Computed values

Task: estimate the r2SCAN result for a Ni-for-Al substitution (NiAl) in CuAl2 intermetallic [#140] (remark: not checked against measurements).
Answer: formation energy relative to that of Ni's most stable site (extreme Cu-rich limit, where a native defect costs no energy) 0.68 eV, formation energy relative to that of Ni's most stable site (extreme Al-rich limit, where a native defect costs no energy) 2.02 eV and formation energy relative to that of Ni's most stable site (chemical potentials midway between their two extremes) 1.35 eV

Task: estimate the PBEsol result for a Ni-for-Si substitution (NiSi) in molybdenum silicide (MoSi2) [#139] (remark: not checked against measurements; it's magnetic in only some functionals).
Answer: formation energy relative to that of Ni's most stable site (extreme Mo-rich limit, where a native defect costs no energy) 0.00 eV, formation energy relative to that of Ni's most stable site (extreme Si-rich limit, where a native defect costs no energy) 4.40 eV and formation energy relative to that of Ni's most stable site (chemical potentials midway between their two extremes) 0.09 eV

Q: What does r2SCAN give for a Ni-for-Al substitution (NiAl) in Al3Zr intermetallic [#139] (Wyckoff position 4e (Al), D0_23 phase) (remark: not checked against measurements)?
A: The formation energy relative to that of Ni's most stable site (extreme Al-rich limit, where a native defect costs no energy) is 1.32 eV, the formation energy relative to that of Ni's most stable site (extreme Zr-rich limit, where a native defect costs no energy) is 0.39 eV and the formation energy relative to that of Ni's most stable site (chemical potentials midway between their two extremes) is 0.39 eV.

Q: What does r2SCAN give for a Ni-for-Rh substitution (NiRh) in rhodium silicide (RhSi) [#62] (remark: not checked against measurements)?
A: The formation energy relative to that of Ni's most stable site (extreme Rh-rich limit, where a native defect costs no energy) is 1.50 eV, the formation energy relative to that of Ni's most stable site (extreme Si-rich limit, where a native defect costs no energy) is 0.00 eV and the formation energy relative to that of Ni's most stable site (chemical potentials midway between their two extremes) is 0.00 eV.